Calculated properties

formula & symmetry & theory & remark & formation energy from the elements [eV atom⁻¹] \\
\hline
cesium gold iodide (Cs2AuI) & R-3m & HSE06 & - & -1.00 \\
silver potassium rubidium fluoride (AgK2Rb2F5) & C2/m & rMS-RPBEl & doubtful: it includes the strain energy of another functional's geometry & -2.13 \\
molybdenum aluminum silicide (MoAlSi) & P3212 & r²SCAN & - & -0.41 \\
InAl4P3Bi2 & R3m & r²SCAN & - & -0.29 \\